DFT results

Calculations on Ba1 Ga1 N1 (Pmma) with r2SCAN+rVV10 yield an average partial charge on barium by Bader partitioning of 1.33 e, an average partial charge on gallium by Bader partitioning of 0.34 e and an average partial charge on nitrogen by Bader partitioning of -1.68 e.
With r2SCAN+rVV10, we obtain for Li2Cu2PaTe4 (C2/m) a m_e* of 5.60 m0.
With r²SCAN, we obtain for O1 Sc1 Ti1 Zr2 (P4/mmm) an average partial charge on scandium by Bader partitioning of 1.24 e, an average partial charge on zirconium by Bader partitioning of 0.32 e, an average partial charge on titanium by Bader partitioning of -0.33 e and an average partial charge on oxygen by Bader partitioning of -1.56 e.
With r²SCAN, we obtain for In2 La2 Si1 (Cmcm) a La 5d projected DOS at the Fermi level (states/eV per La atom) of 0.67, a La 4f projected DOS at the Fermi level (states/eV per La atom) of 0.061, an In 5s projected DOS at the Fermi level (states/eV per In atom) of 0.018, an In 5p projected DOS at the Fermi level (states/eV per In atom) of 0.21 and a Si 3p projected DOS at the Fermi level (states/eV per Si atom) of 0.11.
Calculations on As1 Ga3 Te3 (Cm) with r2SCAN+rVV10 yield an average QTAIM atomic volume of Ga of 17.8 Å3, an average QTAIM atomic volume of As of 29.4 Å3 and an average QTAIM atomic volume of Te of 38.5 Å3.
Calculations on K2 Rb1 Se4 V1 (I-42m) with r2SCAN+rVV10 yield a shortest V–Se bond length of 2.29 Å, a shortest K–Se bond length of 3.20 Å and a shortest Rb–Se bond length of 3.34 Å.
With r²SCAN, we obtain for Rh2 Sr4 Zn3 (C2/m) a K_0 of 34 GPa.
Calculations on Ta3RuB7 (Cmcm) with r²SCAN yield a V/N of 9 Å³ per atom.